DFT results

compound  system  method  remark  result
amorphous GaF3  ligand transfer F* + SiCl2(CH3)2 → Cl* + SiFCl(CH3)2, which hands Cl to a top Ga atom (originally bonded to 5 F), 1.39 nm² cell  HSE06-D3(BJ)//r2SCAN+rVV10  r2SCAN+rVV10 missed its lab check on barriers; one site of one small amorphous model  activation energy E_a, referenced to the adsorbed state 0.31 eV; transition state energy with respect to the separated reactants -0.25 eV; backward barrier from the adsorbed product state 0.93 eV
a-SiO2 with 4.1 F atoms/nm²  etch step (*O)SiF3 + CH3F(g) → *OCH3 + SiF4(g) (CH3F breaking the last Si-O back bond; once the site has reacted with 2 HF), reaction site: Si, initial bonds to F: 1.56, 1.57 and 1.57 Å, to O: 1.60 Å, bond broken: 1.60 Å, cell area: 1.45 nm²  HSE06-D3(BJ)//r2SCAN+rVV10  r2SCAN+rVV10 missed its lab check on barriers; one patch of a glass that a learned potential made; one site of one small amorphous model; the surface is metastable, as it has a lower form  forward barrier from the adsorbed state 3.05 eV; TS energy relative to isolated reactants 2.71 eV; backward barrier from the surface-bound products 2.71 eV
otherwise unpassivated InAs(110) surface  reaction Ga(CH3)2* → GaCH3* + CH3* (decomposition of an adsorbed fragment; the group's CH3 moves to a surface In atom that is bonded to its site, and its Ga atom bonds to a surface As atom that is two bonds from its site) at two bonded surface atoms (In-CH3 and As-Ga(CH3)2), 1.57 nm² supercell  HSE06-D3(BJ)//r2SCAN+rVV10  r2SCAN+rVV10 missed its lab check on barriers  barrier height 1.07 eV; energy barrier of the reverse step 0.46 eV
β-Si3N4(0001) with 6.0 NH2 and 6.0 NH per nm²  etch step (*N)2(*NH)SiF + HF(g) + H2O(g) → (*N)2SiF2···*NH2 + H2O(g) (HF adding across the Si-N back bond (to *NH), with H2O as the proton's relay; biaxially strained by +4%), 1.62 nm² cell  RPBE//r2SCAN+rVV10  r2SCAN+rVV10 missed its lab check on barriers; the saddle covers only part of the step  forward barrier from the adsorbed state 1.33 eV; overall energy barrier (largest increase from any state to a subsequent one, including desorption) 1.33 eV